DFT results

According to r2SCAN meta-GGA, Sc2Ru3Co in R-3m has a magnetic moment per atom of 0.15 μ_B/atom.
At the DFT-LDA level, Ta5VPdAu in Pmm2 (periodic 1/1 multilayer) shows a magnetic moment per atom of 0.00 μ_B/atom.